Calculated properties

| Crystal | Symmetry | System | Functional | Result |
|---|---|---|---|---|
| C2H6Zn | P21/c | at 1 GPa | HSE06+D3 | maximum first-shell bond length around zinc 1.934 angstrom; relative volume variation -9.338 % |
| LaZnAl | Imm2 | biaxially strained by -1% in the (001) plane | r2SCAN | maximum first-shell bond length around zinc 2.920 angstrom; out-of-plane strain ε_⊥ for the (001) orientation 0.904 % |
| Cu4Zn2Sn2Se7S | P1 | - | r2SCAN | maximum first-shell bond length around zinc 2.490 angstrom |
| Cu4ZnAl | C2/m | biaxially strained by +0.75% in the (100) plane | PBEsol | maximum first-shell bond length around zinc 2.686 angstrom; out-of-plane strain ε_⊥ for the (100) orientation -0.666 % |